Q: What does DD-r2SCANH give for ZnO?
A: The calculated lowest direct bandgap is 3.321 eV.
Experiment gives it a band gap of 3.3 eV (hexagonal).